First-principles data

Task: estimate the HSE06-D3(BJ)//r²SCAN+rVV10 result for bis(tert-butylimido)bis(dimethylamido)molybdenum adsorbed on amorphous Si3N4 with 4.3 NH2 and 4.3 NH per nm² (2.33 nm² cell) (remark: not checked against measurements; one patch of a glass that a learned potential made; the slab has a lower form).
Answer: molecular adsorption energy (negative if bound) -1.22 eV

Task: estimate the a collision-limit estimate on r²SCAN-D4//PBE0-D3(BJ) result for the gas-phase reaction SbCl3(NMe3) → SbCl3 + NMe3 (remark: not checked against measurements).
Answer: log10 of an upper bound on the high-pressure rate constant in s⁻¹ (200 °C) 11.6 and log10 of an upper bound on the high-pressure rate constant in s⁻¹ (300 °C) 12.8